DFT results

When hexagonal Ti₅Ga (P6̄2m, no. 189) is calculated with r2SCAN, the compression modulus is 122 GPa.
When tetragonal ZrZnGe₂ (P4/nmm, no. 129) is calculated with r2SCAN, the number of 4p electrons per germanium atom in filled states is 3.0 and the barycentre of the filled part of the Ge 4p band referenced to the Fermi energy is -3.65 eV.
We ran r2SCAN+rVV10 on BaBi3 (Pm-3m) and found that its volume-normalized absorption cross section of a small nanosphere in water (400–700 nm) is 19 μm²/μm³ and its volume-normalized absorption cross section of a small nanosphere in water (700–1350 nm) is 2.9 μm²/μm³.
When tetragonal Pd₃PtSe₄ (P4₂/m, no. 84) is calculated with r2SCAN, the V_zz(Se) is -6.63 ×10²¹ V/m² and the quadrupole asymmetry parameter for selenium is 0.50.
We ran r2SCAN on monoclinic Sc₈CoAu₂ (C2/m, no. 12) and found that its formation energy is -0.4 eV/atom.
When trigonal CsRbNpF₆ (P3̄1c, no. 163) is calculated with r2SCAN+U, the shortest Np–F distance is 2.17 Å, the shortest Rb–F distance is 2.82 Å and the shortest Cs–F distance is 3.02 Å.
When La2NiRuO6 (R-3) is calculated with r2SCAN+U, the average net Bader charge per La atom is 2.15 e, the average net Bader charge per Ni atom is 1.34 e, the average net Bader charge per Ru atom is 1.79 e and the average net Bader charge per O atom is -1.24 e.
We ran r2SCAN+U on Rb2LiPuF6 (Fm-3m) and found that its number of 4p electrons per rubidium atom in filled states is 5.9, its centre of gravity of the occupied Rb 4p states with respect to the top of the valence band is -11.25 eV, its number of 6d electrons per plutonium atom in filled states is 1.1, its centre of gravity of the occupied Pu 6d states with respect to the top of the valence band is -5.70 eV, its number of 5f electrons per plutonium atom in filled states is 5.2 and its centre of gravity of the occupied Pu 5f states with respect to the top of the valence band is -0.37 eV.
When Y3AuC (Pnma) is calculated with r2SCAN, the magnetization M is 0.2 μ_B/atom.
We ran r2SCAN+U+rVV10 on trigonal KTl₃Mn₂Cl₉ (P3̄m1, no. 164) and found that its computed band gap E_g is 0.0 eV.
We ran r2SCAN+rVV10 on triclinic C₁₂H₂₂CdCl₂N₄S₂ (P1̄, no. 2) and found that its V_zz(Cd) is 6.41 ×10²¹ V/m², its quadrupole asymmetry parameter for cadmium is 0.26, its V_zz(S) is 20.7 ×10²¹ V/m², its quadrupole asymmetry parameter for sulfur is 0.20, its magnitude of e²qQ/h at the S site is 34.7 MHz and its highest S NQR frequency is 17.4 MHz.
We ran r2SCAN shifted to the HSE06 gap on Cu2HfTeSeS (C2/m) and found that its long-wavelength index of refraction is 3.11, its high-frequency dielectric constant is 9.68, its 589 nm refractive index is 3.65, its long-wavelength refractive-index anisotropy is 0.396, its optical anisotropy Δn (589 nm) is 0.871 and its direct absorption onset at α = 1 μm⁻¹ is 1.23 eV.
We ran r2SCAN+rVV10 shifted to the HSE06 gap on orthorhombic Cs₂BiSb₂ (Fmmm, no. 69) and found that its refractive index along the a axis at 589 nm is 3.99, its refractive index at 589 nm for light polarized along b is 2.49 and its index of refraction for c-polarized light (589 nm) is 3.99.
We ran r2SCAN on monoclinic KNaMoO₄ (P2₁/m, no. 11) and found that its volume is 18 Å³ per atom.
We ran r2SCAN on Sr3TiNb4O15 (Pc) and found that its m_e* along a is 0.47 m_0, its effective mass of electrons along the crystallographic b axis is 6.2 m_0 and its effective mass of electrons along the crystallographic c axis is 7.1 m_0.
When monoclinic K₃In₄Br₈ (C2/m, no. 12) is calculated with r2SCAN+rVV10, the energy above hull (E_hull) is 91 meV/atom, the E_coh is 2.87 eV/atom and the mass per unit volume is 3.65 g/cm^3.